Simulation summary

Lu+Ta co-substituted ZrO2 with the tetragonal P42/nmc structure (cation-site fractions: 3.12% Lu, 3.12% Ta), fully relaxed, single Zr30LuTaO64 SQS by HSE06 on r2SCAN+rVV10 geometries (remark: not checked against measurements) => highest filled level relative to the polar Pca21 phase's (aligned at the anions) -0.17 eV, lowest empty level relative to the polar Pca21 phase's (aligned at the anions) 0.13 eV